Compound & Space group & System & Method & Remark & Harmonic average of the effective mass of holes over crystal directions [m_e] \\
\hline
LaLuAl$_2$O$_6$ & P-3m1 & - & r2SCAN meta-GGA & - & 2.009 \\
zinc metavanadate (ZnV$_2$O$_6$) & C2 & +0.75% isotropic strain within the (001) plane & DFT (PBEsol) & doubtful & 2.507 \\
ordered W$_{0.5}$Mo$_{0.5}$Se$_2$ & C2/m & - & PBE+D3(BJ) & - & 0.914 \\
Li2GeS3 & Cc & +3.38% shear strain between [001] and [010] & SCAN & doubtful & 0.846 \\